Calculated properties

[PBEsol] IrBiSb (P-1), neutral Sb-on-Bi antisite, 36-atom cell, from the pure elements: E_f = -0.42 eV
[r2SCAN] NaSr₂RuO₆ (P2₁/c), neutral vacant oxygen site (site 2 of 3), 40-atom cell, chemical potentials of the pure elements: E_f = 0.00 eV
[WC] La₄Ag₂O (I4/mmm), neutral hydrogen at an interstitial site, 35-atom cell, chemical potentials of the pure elements (remark: doubtful: it includes the strain energy of another functional's geometry): E_f = -0.75 eV
[HSE06] Li₂AgMnCl₆ (P1), neutral silver antisite on the lithium site (site 2 of 2), 30-atom cell, chemical potentials of the pure elements (remark: doubtful: it includes the strain energy of another functional's geometry): E_f = 2.78 eV
[r²SCAN+rVV10+SOC] In₈Te₃Se₄S (P3m1), neutral sulfur antisite on the tellurium site (site 2 of 3), 48-atom cell, chemical potentials of the pure elements (remark: doubtful: it includes the strain energy of another functional's geometry): E_f = -0.75 eV
[r2SCAN] CaIn₂O₄ (Cmcm), neutral vacant calcium site, 28-atom cell, chemical potentials of the pure elements: E_f = 9.81 eV
[r2SCAN] CaPt₄Au₈ (C2/m), neutral gold self-interstitial, 26-atom cell, chemical potentials of the pure elements: E_f = 1.38 eV
[r2SCAN] NiCuAl4 (P-3m1), neutral Ni vacancy, 24-atom cell, from the pure elements: E_f = 1.62 eV